Calculations on electrons in YIn3S6 (P21/m) with HSE06 + SOC yield a S (600 K, doping 1e+18 cm⁻³) of -406 μV K⁻¹, a S (600 K, doping 1e+19 cm⁻³) of -224 μV K⁻¹, a S (600 K, doping 1e+20 cm⁻³) of -109 μV K⁻¹ and a S (600 K, doping 1e+21 cm⁻³) of -38 μV K⁻¹.
With r²SCAN + SOC, we obtain for holes in RbTmS2 (R-3m, No. 166) a S (600 K, doping 1e+18 cm⁻³) of 632 μV K⁻¹, a S (600 K, doping 1e+19 cm⁻³) of 435 μV K⁻¹, a S (600 K, doping 1e+20 cm⁻³) of 248 μV K⁻¹ and a S (600 K, doping 1e+21 cm⁻³) of 98 μV K⁻¹.
With r²SCAN + SOC, we obtain for holes in BaAl2Te4 (P4/nbm, No. 125) a S (600 K, doping 1e+18 cm⁻³) of 635 μV K⁻¹, a S (600 K, doping 1e+19 cm⁻³) of 437 μV K⁻¹, a S (600 K, doping 1e+20 cm⁻³) of 246 μV K⁻¹ and a S (600 K, doping 1e+21 cm⁻³) of 77 μV K⁻¹.
With HSE06 + SOC, we obtain for holes in Cs2SiAs2 (Ibam, No. 72) a S (600 K, doping 1e+18 cm⁻³) of 580 μV K⁻¹, a S (600 K, doping 1e+19 cm⁻³) of 383 μV K⁻¹, a S (600 K, doping 1e+20 cm⁻³) of 199 μV K⁻¹ and a S (600 K, doping 1e+21 cm⁻³) of 66 μV K⁻¹.
With HSE06 + SOC, we obtain for electrons in GeSe2 (Fdd2, No. 43) a S (600 K, doping 1e+18 cm⁻³) of -654 μV K⁻¹, a S (600 K, doping 1e+19 cm⁻³) of -456 μV K⁻¹, a S (600 K, doping 1e+20 cm⁻³) of -257 μV K⁻¹ and a S (600 K, doping 1e+21 cm⁻³) of -73 μV K⁻¹.
Calculations on electrons in CaBi2SnO6 (R3, No. 146) with r²SCAN + SOC yield a S (600 K, doping 1e+18 cm⁻³) of -692 μV K⁻¹, a S (600 K, doping 1e+19 cm⁻³) of -494 μV K⁻¹, a S (600 K, doping 1e+20 cm⁻³) of -297 μV K⁻¹ and a S (600 K, doping 1e+21 cm⁻³) of -115 μV K⁻¹.
With r²SCAN + SOC, we obtain for electrons in ordered MgSe0.75S0.25 (R3m, No. 160) a S (600 K, doping 1e+18 cm⁻³) of -399 μV K⁻¹, a S (600 K, doping 1e+19 cm⁻³) of -210 μV K⁻¹ and a S (600 K, doping 1e+20 cm⁻³) of -80 μV K⁻¹.
With r²SCAN + SOC, we obtain for electrons in ZnGa2TeSe3 (P1, No. 1) a S (600 K, doping 1e+18 cm⁻³) of -429 μV K⁻¹, a S (600 K, doping 1e+19 cm⁻³) of -244 μV K⁻¹ and a S (600 K, doping 1e+20 cm⁻³) of -108 μV K⁻¹.
Calculations on holes in HgSO4 (Pmn2_1, No. 31) with r²SCAN + SOC yield a S (600 K, doping 1e+18 cm⁻³) of 776 μV K⁻¹, a S (600 K, doping 1e+19 cm⁻³) of 578 μV K⁻¹, a S (600 K, doping 1e+20 cm⁻³) of 380 μV K⁻¹ and a S (600 K, doping 1e+21 cm⁻³) of 185 μV K⁻¹.
With r²SCAN + SOC, we obtain for electrons in SrMgF4 (Cmc2_1, No. 36) a S (600 K, doping 1e+18 cm⁻³) of -511 μV K⁻¹, a S (600 K, doping 1e+19 cm⁻³) of -315 μV K⁻¹ and a S (600 K, doping 1e+20 cm⁻³) of -137 μV K⁻¹.
With HSE06 + SOC, we obtain for holes in ZnSnAs2 (P-4m2, No. 115) a S (600 K, doping 1e+18 cm⁻³) of 473 μV K⁻¹, a S (600 K, doping 1e+19 cm⁻³) of 326 μV K⁻¹, a S (600 K, doping 1e+20 cm⁻³) of 171 μV K⁻¹ and a S (600 K, doping 1e+21 cm⁻³) of 67 μV K⁻¹.
Calculations on electrons in TiRhAs (Pnma, No. 62) with r²SCAN + SOC (remark: The undoped crystal's own electrons and holes change the coefficient by 10 μV/K or more up to 10²⁰ per cm³ at 300 K, up to 10²¹ at 600 K and up to 10²¹ at 900 K, and the second set's often at heavier doping and lower temperature too. Those values, of which some even have their sign reversed, hang on the overlap, and on giving electrons and holes the same relaxation time. r2SCAN can close a real gap. HSE06 gives these bands no gap) yield a S (600 K, doping 1e+18 cm⁻³) of 16 μV K⁻¹, a S (600 K, doping 1e+19 cm⁻³) of 15 μV K⁻¹, a S (600 K, doping 1e+20 cm⁻³) of 7 μV K⁻¹ and a S (600 K, doping 1e+21 cm⁻³) of -38 μV K⁻¹.
Calculations on electrons in BiCuOSe (P4/nmm, No. 129) with r²SCAN + SOC (remark: The undoped crystal's own electrons and holes change the coefficient by 10 μV/K or more up to 10¹⁸ per cm³ at 300 K, up to 10¹⁹ at 600 K and up to 10²⁰ at 900 K, and the second set's often at heavier doping and lower temperature too. Those values hang on the gap, and on giving electrons and holes the same relaxation time. r2SCAN usually makes a gap too narrow. HSE06 gives these bands a gap of 0.72 eV) yield a S (600 K, doping 1e+18 cm⁻³) of -125 μV K⁻¹, a S (600 K, doping 1e+19 cm⁻³) of -174 μV K⁻¹ and a S (600 K, doping 1e+20 cm⁻³) of -121 μV K⁻¹.
Calculations on holes in Cd2Sn2AsP3 (C2, No. 5) with HSE06 + SOC yield a S (600 K, doping 1e+18 cm⁻³) of 576 μV K⁻¹, a S (600 K, doping 1e+19 cm⁻³) of 382 μV K⁻¹, a S (600 K, doping 1e+20 cm⁻³) of 209 μV K⁻¹ and a S (600 K, doping 1e+21 cm⁻³) of 85 μV K⁻¹.
Calculations on electrons in MgHfWO6 (P4_2nm, No. 102) with HSE06 + SOC yield a S (600 K, doping 1e+18 cm⁻³) of -739 μV K⁻¹, a S (600 K, doping 1e+19 cm⁻³) of -541 μV K⁻¹, a S (600 K, doping 1e+20 cm⁻³) of -343 μV K⁻¹ and a S (600 K, doping 1e+21 cm⁻³) of -152 μV K⁻¹.
With r²SCAN + SOC, we obtain for holes in Sr2CaBi2 (P-3m1) (remark: The undoped crystal's own electrons and holes change the coefficient by 10 μV/K or more up to 10¹⁸ per cm³ at 600 K and up to 10¹⁹ at 900 K, and the second set's often at heavier doping and lower temperature too. Those values hang on the gap, and on giving electrons and holes the same relaxation time. r2SCAN usually makes a gap too narrow. HSE06 gives these bands a gap of 0.32 eV) a S (600 K, doping 1e+18 cm⁻³) of 391 μV K⁻¹, a S (600 K, doping 1e+19 cm⁻³) of 302 μV K⁻¹, a S (600 K, doping 1e+20 cm⁻³) of 137 μV K⁻¹ and a S (600 K, doping 1e+21 cm⁻³) of 41 μV K⁻¹.
With r²SCAN + SOC, we obtain for electrons in Ba2CuO2F (R-3m) a S (600 K, doping 1e+18 cm⁻³) of -722 μV K⁻¹, a S (600 K, doping 1e+19 cm⁻³) of -524 μV K⁻¹, a S (600 K, doping 1e+20 cm⁻³) of -327 μV K⁻¹ and a S (600 K, doping 1e+21 cm⁻³) of -145 μV K⁻¹.
With HSE06 + SOC, we obtain for electrons in CaMg3(CO3)4 (R32, No. 155) a S (600 K, doping 1e+18 cm⁻³) of -689 μV K⁻¹, a S (600 K, doping 1e+19 cm⁻³) of -491 μV K⁻¹, a S (600 K, doping 1e+20 cm⁻³) of -296 μV K⁻¹ and a S (600 K, doping 1e+21 cm⁻³) of -125 μV K⁻¹.
Calculations on holes in Ag2CdSiTeSe3 (Cm, No. 8) with r²SCAN + SOC (remark: The undoped crystal's own electrons and holes change the coefficient by 10 μV/K or more up to 10¹⁸ per cm³ at 600 K and up to 10¹⁹ at 900 K, and the second set's often at heavier doping and lower temperature too. Those values, of which some even have their sign reversed, hang on the gap, and on giving electrons and holes the same relaxation time. r2SCAN usually makes a gap too narrow. HSE06 gives these bands a gap of 1.20 eV) yield a S (600 K, doping 1e+18 cm⁻³) of 669 μV K⁻¹, a S (600 K, doping 1e+19 cm⁻³) of 482 μV K⁻¹, a S (600 K, doping 1e+20 cm⁻³) of 285 μV K⁻¹ and a S (600 K, doping 1e+21 cm⁻³) of 97 μV K⁻¹.
Calculations on holes in Li3BP2O8 (P-1, No. 2) with r²SCAN + SOC (remark: The holes are so heavy that they may hop rather than move in bands, which the calculation assumes) yield a S (600 K, doping 1e+18 cm⁻³) of 801 μV K⁻¹, a S (600 K, doping 1e+19 cm⁻³) of 603 μV K⁻¹, a S (600 K, doping 1e+20 cm⁻³) of 404 μV K⁻¹ and a S (600 K, doping 1e+21 cm⁻³) of 206 μV K⁻¹.
With r²SCAN + SOC, we obtain for electrons in ZnAlON (Pca2_1, No. 29) a S (600 K, doping 1e+18 cm⁻³) of -434 μV K⁻¹, a S (600 K, doping 1e+19 cm⁻³) of -241 μV K⁻¹ and a S (600 K, doping 1e+20 cm⁻³) of -87 μV K⁻¹.
With HSE06 + SOC, we obtain for electrons in Sc2O2S (P6_3/mmc, No. 194) a S (600 K, doping 1e+18 cm⁻³) of -608 μV K⁻¹, a S (600 K, doping 1e+19 cm⁻³) of -411 μV K⁻¹, a S (600 K, doping 1e+20 cm⁻³) of -219 μV K⁻¹ and a S (600 K, doping 1e+21 cm⁻³) of -71 μV K⁻¹.
Calculations on holes in Ba4Ti3O10 (Fmm2, No. 42) with r²SCAN + SOC yield a S (600 K, doping 1e+18 cm⁻³) of 814 μV K⁻¹, a S (600 K, doping 1e+19 cm⁻³) of 616 μV K⁻¹, a S (600 K, doping 1e+20 cm⁻³) of 417 μV K⁻¹ and a S (600 K, doping 1e+21 cm⁻³) of 215 μV K⁻¹.
With HSE06 + SOC, we obtain for holes in pre-perovskite PbTiO3 (I4/m, No. 87) a S (600 K, doping 1e+18 cm⁻³) of 653 μV K⁻¹, a S (600 K, doping 1e+19 cm⁻³) of 456 μV K⁻¹, a S (600 K, doping 1e+20 cm⁻³) of 271 μV K⁻¹ and a S (600 K, doping 1e+21 cm⁻³) of 144 μV K⁻¹.
With HSE06 + SOC, we obtain for holes in ilmenite-type ZnTiO3 a S (600 K, doping 1e+18 cm⁻³) of 826 μV K⁻¹, a S (600 K, doping 1e+19 cm⁻³) of 628 μV K⁻¹, a S (600 K, doping 1e+20 cm⁻³) of 430 μV K⁻¹ and a S (600 K, doping 1e+21 cm⁻³) of 236 μV K⁻¹.
Calculations on electrons in HoPO4 (I41/amd) with HSE06 yield a S (600 K, doping 1e+18 cm⁻³) of -750 μV K⁻¹, a S (600 K, doping 1e+19 cm⁻³) of -552 μV K⁻¹, a S (600 K, doping 1e+20 cm⁻³) of -356 μV K⁻¹ and a S (600 K, doping 1e+21 cm⁻³) of -171 μV K⁻¹.
With r²SCAN + SOC, we obtain for electrons in SrRh2B2 (Fddd, No. 70) (remark: The undoped crystal's own electrons and holes change the coefficient by 10 μV/K or more up to 10²¹ per cm³ at 300 K, up to 10²¹ at 600 K and up to 10²¹ at 900 K, and the second set's often at heavier doping and lower temperature too. Those values, of which some even have their sign reversed, hang on the overlap, and on giving electrons and holes the same relaxation time. r2SCAN can close a real gap. HSE06 gives these bands no gap) a S (600 K, doping 1e+18 cm⁻³) of 21 μV K⁻¹, a S (600 K, doping 1e+19 cm⁻³) of 20 μV K⁻¹, a S (600 K, doping 1e+20 cm⁻³) of 19 μV K⁻¹ and a S (600 K, doping 1e+21 cm⁻³) of 2 μV K⁻¹.
With r²SCAN + SOC, we obtain for holes in Ca5Ta4O15 (P-3c1) (remark: The holes are so heavy that they may hop rather than move in bands, which the calculation assumes) a S (600 K, doping 1e+18 cm⁻³) of 848 μV K⁻¹, a S (600 K, doping 1e+19 cm⁻³) of 650 μV K⁻¹, a S (600 K, doping 1e+20 cm⁻³) of 452 μV K⁻¹ and a S (600 K, doping 1e+21 cm⁻³) of 254 μV K⁻¹.
With r²SCAN + SOC, we obtain for electrons in Ba2ZnO3 (C2/c, No. 15) a S (600 K, doping 1e+18 cm⁻³) of -476 μV K⁻¹, a S (600 K, doping 1e+19 cm⁻³) of -284 μV K⁻¹, a S (600 K, doping 1e+20 cm⁻³) of -136 μV K⁻¹ and a S (600 K, doping 1e+21 cm⁻³) of -72 μV K⁻¹.
With r²SCAN + SOC, we obtain for electrons in RhSnS (P2_1/c, No. 14) (remark: The undoped crystal's own electrons and holes change the coefficient by 10 μV/K or more up to 10¹⁹ per cm³ at 300 K, up to 10²⁰ at 600 K and up to 10²¹ at 900 K, and the second set's often at heavier doping and lower temperature too. Those values, of which some even have their sign reversed, hang on the gap, and on giving electrons and holes the same relaxation time. r2SCAN usually makes a gap too narrow. HSE06 gives these bands a gap of 0.53 eV) a S (600 K, doping 1e+18 cm⁻³) of 188 μV K⁻¹, a S (600 K, doping 1e+19 cm⁻³) of 116 μV K⁻¹, a S (600 K, doping 1e+20 cm⁻³) of -269 μV K⁻¹ and a S (600 K, doping 1e+21 cm⁻³) of -162 μV K⁻¹.
Calculations on holes in AgInW2O8 (P2/c) with r²SCAN + SOC (remark: The holes are so heavy that they may hop rather than move in bands, which the calculation assumes) yield a S (600 K, doping 1e+18 cm⁻³) of 836 μV K⁻¹, a S (600 K, doping 1e+19 cm⁻³) of 637 μV K⁻¹, a S (600 K, doping 1e+20 cm⁻³) of 439 μV K⁻¹ and a S (600 K, doping 1e+21 cm⁻³) of 242 μV K⁻¹.
Calculations on holes in Zr2RuPdSb2 (I-42d, No. 122) with HSE06 + SOC yield a S (600 K, doping 1e+18 cm⁻³) of 665 μV K⁻¹, a S (600 K, doping 1e+19 cm⁻³) of 468 μV K⁻¹, a S (600 K, doping 1e+20 cm⁻³) of 283 μV K⁻¹ and a S (600 K, doping 1e+21 cm⁻³) of 152 μV K⁻¹.